Simulation summary

Ba2Nb5O9(001)/InSe(0001) [P-6m2] stack
functional: r2SCAN+rVV10
remark: this method failed a lab check: work of separation
work of interfacial separation: 0.82 J/m²

CdS0.9375Te0.0625/Cd0.6875Mg0.3125S0.625Se0.375 heterostructure on InP(001)
functional: HSE06 with spin–orbit coupling
Ec(second layer) - Ec(first layer): 0.298 eV
Ev(first layer) - Ev(second layer): 0.219 eV
computed energy gap of the first layer: 1.790 eV
computed energy gap of the second layer: 2.306 eV

a-Si0.9Ga0.1O1.42N0.35/4H-SiC interface
functional: r2SCAN with hybrid band edges
remark: a learned potential made the glass
valence band discontinuity (barrier for holes): 1.653 eV

MoSi2/Si(111) stack, with Hf segregated at the interface
functional: DFT (r2SCAN)
specific interfacial energy: 1.27 J/m²

HfSn/Ge(100) stack
functional: DFT (r2SCAN)
specific interfacial energy: 0.32 J/m²

Ni(100) on top of Ge(100)
functional: r2SCAN+rVV10 with HSE06 band edges
remark: this method failed a lab check: a barrier's change between two metals on one substrate
Schottky barrier height for electrons: 0.66 eV
Schottky barrier height for holes: 0.01 eV
lab value: Ni on Ge: Schottky barrier for electrons = 0.49 eV (300 K)

Si0.65625Ge0.34375/Si0.90625Ge0.09375 heterostructure on Si(001)
functional: HSE06 with spin–orbit coupling
Ec(second layer) - Ec(first layer): -0.088 eV
Ev(first layer) - Ev(second layer): 0.258 eV
computed energy gap of the first layer: 0.875 eV
computed energy gap of the second layer: 1.046 eV

RuO2(100)/AlSb(110) stack
functional: r2SCAN+rVV10
remark: this method failed a lab check: work of separation
work of interfacial separation: 1.81 J/m²

GeS(100)/AlInP2(100) [zincblende (110)] heterostructure
functional: r2SCAN+rVV10 with HSE06 band edges
Ev(film) - Ev(substrate): 0.49 eV
Ec(film) - Ec(substrate): -0.01 eV

amorphous SiO2 on monolayer MoS2
functional: dielectric-dependent PBE0
remark: a learned potential made the glass; this method failed its lab check
computed Eg,ins: 9.830 eV

PtGeSe(010)/monoclinic Ga2O3(100) stack
functional: r2SCAN+rVV10
work of interfacial separation: 0.42 J/m²
closest atomic contact across the interface: 2.86 Å
dipole potential step across the interface: -0.41 eV

Pbca ZnSb(010) on C2/m BiSe2(100)
functional: r2SCAN+rVV10
work of interfacial separation: 0.62 J/m²
closest atomic contact across the interface: 2.35 Å
dipole potential step across the interface: -0.89 eV

MnSb(10-10)/Li2AgSb(110) stack
functional: r2SCAN+rVV10
closest atomic contact across the interface: 2.72 Å
dipole potential step across the interface: 1.28 eV

a-HfO2 covered by largely disordered IrMg, with 4.5 interfacial O atoms per nm²
functional: DFT (r2SCAN)
remark: a learned potential made the glass
work function of the separated electrode: 4.260 eV

TeO2(110)/hexagonal ZnS(0001)A [4H polytype] stack
functional: r2SCAN+rVV10
work of interfacial separation: 1.01 J/m²
closest atomic contact across the interface: 1.88 Å

InGaAs2(100) [zincblende (110)]/CsBr(110) heterostructure
functional: r2SCAN+rVV10 with HSE06 band edges
Ev(film) - Ev(substrate): 2.90 eV
Ec(film) - Ec(substrate): -2.10 eV